When Mn substituting for Co in Co2FeAl (space group Fm-3m) (1 in 16) is calculated with DFT-HSE06, the ΔE_sub is 0.87 eV.